Computed values

With r²SCAN+SOC, we obtain for HfVMoGa4 [I-4m2] a density of states within about 0.2 eV of the Fermi level of 0.509 states/eV per atom.